{"formula": "rhombohedral ordered InTe0.5Se0.5", "sg": "R3m", "case": "2D sheet, 3 layers", "xc": "HSE06", "calculated direct band gap [eV]": 1.169}